DFT results

The (100) surface plane of intermetallic Rh4CoNi4 (I4/mmm, tetragonal) (film thickness 7.6 Å) was studied in DFT (r2SCAN) (remark: doubtful), where its workfunction equals 4.5 eV. The (11-20) surface plane of CuGeAsS (R3m, rhombohedral) (film thickness 5.7 Å) was studied in r²SCAN+SOC, where its workfunction equals 5.2 eV. Within optPBE-vdW, a sheet of SnSbTe3 (P21/m) (2 layers) is found to have a workfunction of 5.0 eV. Within optPBE-vdW, the (11-20) surface of LiCeCu2P2 (P-3m1) (5.9 Å film) is found to have a workfunction of 3.8 eV.